formula, space group, case, theory, result
tetragonal Fe₂HfB₂, No. 139, -0.75% biaxial strain parallel to (001), GGA-PBEsol, mean in-plane normal stress in the tension-positive convention -4.220 GPa
ZnGaSnSb3, Imm2, -, LDA, density of states within about 0.2 eV of the Fermi energy 0.047 states/eV per atom
ScPd2Cd, Fm-3m, -, GGA-PBEsol, volume 16.9 Å^3/atom
tetragonal NbK₃O₄, No. 121, -, r²SCAN, E_f -2.39 eV/atom